Calculated properties

| Formula | Space group | Method | Density of states within about 0.2 eV of the Fermi level [states/eV per atom] |
|---|---|---|---|
| CuTa | Cmcm, no. 63 | DFT-PBE | 0.705 |
| NbNi4 | I4/m, no. 87 | DFT-PBE | 1.105 |